Simulation summary

Formula & Space group & Case & Theory & Surface energy per unit area [J/m^2] \\
\hline
(11-20) rhombohedral Mn$_{3}$Co$_{3}$Si$_{2}$ surface & #160 & 7.9 Å film & PET-OMat-S (machine-learned potential) & 2.17 \\
(11-20) rhombohedral Ga$_{2}$Al$_{3}$PAs$_{4}$ surface & #160 & 4.0 Å film & r²SCAN & 0.65 \\